Simulation summary

When the La_Hf–V_O center in ferroelectric orthorhombic HfO2 (charge 0, spin 1/2, on the O site with 3 Hf at a mean 2.10 Å, about C1 symmetry, nucleus: Hf with 7 O at 2.02 to 2.26 Å, 3.5 Å from the atom with the most spin) is calculated with r²SCAN on HSE06 geometries (remark: hardly checked against measurements for such a metal; the electron may be partly the host's own; the orbital term is left out, and may be large; the isotropic part lacks core polarization), the ¹⁷⁷Hf Fermi contact hyperfine interaction is 22.3 MHz and the axial part (A∥ − A_iso)/2 of the ¹⁷⁷Hf hyperfine tensor is 0.75 MHz.

We ran DD-PBE0 on HSE06 geometries on Al on Si's site next to a vacancy of O in HfSiO4 (I41/amd) (charge 0, spin 1/2, about Cs symmetry, nucleus: Hf with 8 O at 2.11 to 2.28 Å, 3.63 Å from the atom with the most spin) (remark: the isotropic part lacks core polarization) and found that its ¹⁷⁷Hf Fermi contact hyperfine interaction is 23.2 MHz and its axial part (A∥ − A_iso)/2 of the ¹⁷⁷Hf hyperfine tensor is 1.40 MHz.

When W on Hf's site next to interstitial O in HfZrO4 (Pc) (polar orthorhombic phase, Hf and Zr in alternate (001) planes, charge -2, spin 1, about C1 symmetry, nucleus: Hf with 8 O at 2.07 to 2.35 Å, 3.5 Å from the atom with the most spin) is calculated with DD-PBE0 on HSE06 geometries (remark: hardly checked against measurements for such a metal; the isotropic part lacks core polarization), the ¹⁷⁷Hf Fermi contact hyperfine interaction is 10.2 MHz and the axial part (A∥ − A_iso)/2 of the ¹⁷⁷Hf hyperfine tensor is 0.51 MHz.